(1 1 0) Rh₂GaAl surface (space group Fm3̄m, #225) | RPBE | RPBE adsorption energy of C: 3.15 eV | RPBE E_ad(CH₃): 1.00 eV | RPBE adsorption energy difference ΔE_C − ΔE_CH₃: 2.16 eV